Compound & Space group & System & Theory & Minimum H-Ta distance [Å] & Distance from H to the nearest ideal N lattice site (vacant) [Å] \\
\hline
Ta4N5 & I4/m & hydrogen trapped by the nitrogen vacancy, energetically preferred N site, 5 Ta in the coordination shell of H & DFT (r2SCAN) & 2.02 & 0.24 \\